Task: estimate the DFT (PBEsol) result for TaMoRuCo4Rh (space group Amm2) (+1.5% uniaxial strain along [100]).
Answer: atomic volume 12.4 Å³/atom

Q: What does r²SCAN+rVV10 give for monoclinic SnIrSSe3 (space group Pm, no. 6)?
A: The atomic volume is 21.5 Å³/atom.